Computed values

[r2SCAN meta-GGA] interstitial O at the Σ5 symmetric tilt grain boundary (310)[001] in NiSi₂ with the fluorite (CaF2) structure, 1 solute atom per 0.92 nm² (remark: not checked against measurements): ground-state-site segregation energy from an interstitial site in bulk NiSi₂ (negative if energetically favourable) = -1.72 eV
[r2SCAN meta-GGA] interfacial oxygen interstitial in coincidence-matched NiSi₂(111)/3C-SiC(111) with Si termination on both slabs, lowest-energy interstitial position, area per solute 1.13 nm², commensurate at 9:13 surface cells, twist angle of 13.9°, in-plane strains of 2.9% and 2.9% in SiC (remark: not checked against measurements; an idealized interface, with no sites tried inside the SiC): E_seg relative to a bulk NiSi₂ interstitial site (negative = bound) = -2.30 eV